Calculations on a free pair of neutral carbon and copper atoms (lowest electronic state found, the interaction energy over the bare nuclei's repulsion) with scalar-relativistic r2SCAN (remark: not checked against measurements) yield a screening function at an interatomic distance of 1.5 Å of -0.00119.
With scalar-relativistic r2SCAN, we obtain for a free pair of neutral nickel and zinc atoms (lowest electronic state found, the interaction energy over the bare nuclei's repulsion) (remark: not checked against measurements) a screening function at an interatomic distance of 1.2 Å of 0.00337, a screening function at an interatomic distance of 1.3 Å of 0.00224, a screening function at an interatomic distance of 1.4 Å of 0.00146, a screening function at an interatomic distance of 1.5 Å of 0.000931, a screening function at an interatomic distance of 1.6 Å of 0.000574 and a screening function at an interatomic distance of 1.8 Å of 0.000155.
With scalar-relativistic r2SCAN, we obtain for a free pair of neutral yttrium and osmium atoms (lowest electronic state found, the interaction energy over the bare nuclei's repulsion) (remark: not checked against measurements; lacks spin-orbit coupling, which matters here) a screening function at an interatomic distance of 1.1 Å of 0.00349, a screening function at an interatomic distance of 1.2 Å of 0.00229, a screening function at an interatomic distance of 1.3 Å of 0.00146, a screening function at an interatomic distance of 1.4 Å of 0.000886, a screening function at an interatomic distance of 1.5 Å of 0.000490 and a screening function at an interatomic distance of 1.6 Å of 0.000223.
Calculations on a free pair of neutral krypton and ruthenium atoms (lowest electronic state found, the interaction energy over the bare nuclei's repulsion) with scalar-relativistic r2SCAN (remark: not checked against measurements) yield a screening function at an interatomic distance of 0.3 Å of 0.128, a screening function at an interatomic distance of 0.4 Å of 0.0808, a screening function at an interatomic distance of 0.45 Å of 0.0651, a screening function at an interatomic distance of 0.5 Å of 0.0515, a screening function at an interatomic distance of 0.6 Å of 0.0338 and a screening function at an interatomic distance of 0.7 Å of 0.0235.
Calculations on a free pair of neutral calcium and krypton atoms (lowest electronic state found, the interaction energy over the bare nuclei's repulsion) with scalar-relativistic r2SCAN (remark: not checked against measurements) yield a screening function at an interatomic distance of 3.25 Å of 5.9e-05, a screening function at an interatomic distance of 3.5 Å of 4.11e-05, a screening function at an interatomic distance of 3.75 Å of 2.73e-05 and a screening function at an interatomic distance of 4 Å of 1.65e-05.
With scalar-relativistic r2SCAN, we obtain for an isolated pair of neutral Cd and Bi atoms (lowest electronic state found, the interaction energy over the bare nuclei's repulsion) (remark: not checked against measurements; lacks spin-orbit coupling, which matters here) a screening function at an interatomic distance of 1.2 Å of 0.00306, a screening function at an interatomic distance of 1.3 Å of 0.00216, a screening function at an interatomic distance of 1.4 Å of 0.00152, a screening function at an interatomic distance of 1.5 Å of 0.00107, a screening function at an interatomic distance of 1.6 Å of 0.000750 and a screening function at an interatomic distance of 1.8 Å of 0.000366.
Calculations on a free pair of neutral silicon and tantalum atoms (lowest electronic state found, the interaction energy over the bare nuclei's repulsion) with scalar-relativistic r2SCAN (remark: not checked against measurements; lacks spin-orbit coupling, which matters here) yield a screening function at an interatomic distance of 0.9 Å of 0.0113, a screening function at an interatomic distance of 1 Å of 0.00795, a screening function at an interatomic distance of 1.1 Å of 0.00551, a screening function at an interatomic distance of 1.2 Å of 0.00380, a screening function at an interatomic distance of 1.3 Å of 0.00261 and a screening function at an interatomic distance of 1.4 Å of 0.00178.
Calculations on a free pair of neutral beryllium and boron atoms (lowest electronic state found, the interaction energy over the bare nuclei's repulsion) with scalar-relativistic r2SCAN (remark: not checked against measurements) yield a screening function at an interatomic distance of 0.05 Å of 0.754, a screening function at an interatomic distance of 0.07 Å of 0.682, a screening function at an interatomic distance of 0.1 Å of 0.598, a screening function at an interatomic distance of 0.125 Å of 0.540, a screening function at an interatomic distance of 0.15 Å of 0.491 and a screening function at an interatomic distance of 0.2 Å of 0.406.
With scalar-relativistic r2SCAN, we obtain for an isolated pair of neutral Ne and Zn atoms (lowest electronic state found, the interaction energy over the bare nuclei's repulsion) (remark: not checked against measurements) a screening function at an interatomic distance of 1 Å of 0.0111, a screening function at an interatomic distance of 1.1 Å of 0.00743, a screening function at an interatomic distance of 1.2 Å of 0.00502, a screening function at an interatomic distance of 1.3 Å of 0.00344, a screening function at an interatomic distance of 1.4 Å of 0.00240 and a screening function at an interatomic distance of 1.5 Å of 0.00171.
Calculations on a free pair of neutral selenium and thallium atoms (lowest electronic state found, the interaction energy over the bare nuclei's repulsion) with scalar-relativistic r2SCAN (remark: not checked against measurements; lacks spin-orbit coupling, which matters here) yield a screening function at an interatomic distance of 1.8 Å of 0.000183, a screening function at an interatomic distance of 2 Å of -2.42e-05 and a screening function at an interatomic distance of 2.2 Å of -0.000124.
Calculations on a free pair of neutral boron and molybdenum atoms (lowest electronic state found, the interaction energy over the bare nuclei's repulsion) with scalar-relativistic r2SCAN (remark: not checked against measurements) yield a screening function at an interatomic distance of 0.4 Å of 0.114, a screening function at an interatomic distance of 0.45 Å of 0.0929, a screening function at an interatomic distance of 0.5 Å of 0.0765, a screening function at an interatomic distance of 0.6 Å of 0.0532, a screening function at an interatomic distance of 0.7 Å of 0.0371 and a screening function at an interatomic distance of 0.8 Å of 0.0252.
Calculations on a free pair of neutral vanadium and hafnium atoms (lowest electronic state found, the interaction energy over the bare nuclei's repulsion) with scalar-relativistic r2SCAN (remark: not checked against measurements; r2SCAN's free V atom has a configuration that isn't the lowest in CCSD(T); lacks spin-orbit coupling, which matters here) yield a screening function at an interatomic distance of 1.6 Å of 0.000198, a screening function at an interatomic distance of 1.8 Å of -6.54e-05 and a screening function at an interatomic distance of 2 Å of -0.000151.
With scalar-relativistic r2SCAN, we obtain for a free pair of neutral lithium and gold atoms (lowest electronic state found, the interaction energy over the bare nuclei's repulsion) (remark: not checked against measurements) a screening function at an interatomic distance of 0.125 Å of 0.358, a screening function at an interatomic distance of 0.15 Å of 0.305, a screening function at an interatomic distance of 0.2 Å of 0.225, a screening function at an interatomic distance of 0.25 Å of 0.172, a screening function at an interatomic distance of 0.3 Å of 0.136 and a screening function at an interatomic distance of 0.35 Å of 0.109.
Calculations on a free pair of neutral neon and manganese atoms (lowest electronic state found, the interaction energy over the bare nuclei's repulsion) with scalar-relativistic r2SCAN (remark: not checked against measurements) yield a screening function at an interatomic distance of 2.6 Å of 0.000141, a screening function at an interatomic distance of 2.8 Å of 9.43e-05, a screening function at an interatomic distance of 3 Å of 6e-05 and a screening function at an interatomic distance of 3.25 Å of 3.01e-05.
With scalar-relativistic r2SCAN, we obtain for a free pair of neutral nitrogen and indium atoms (lowest electronic state found, the interaction energy over the bare nuclei's repulsion) (remark: not checked against measurements) a screening function at an interatomic distance of 0.15 Å of 0.341, a screening function at an interatomic distance of 0.2 Å of 0.265, a screening function at an interatomic distance of 0.25 Å of 0.206, a screening function at an interatomic distance of 0.3 Å of 0.162, a screening function at an interatomic distance of 0.35 Å of 0.130 and a screening function at an interatomic distance of 0.4 Å of 0.106.
Calculations on an isolated pair of neutral Ni and W atoms (lowest electronic state found, the interaction energy over the bare nuclei's repulsion) with scalar-relativistic r2SCAN (remark: not checked against measurements) yield a screening function at an interatomic distance of 0.8 Å of 0.0107 and a screening function at an interatomic distance of 0.9 Å of 0.00691.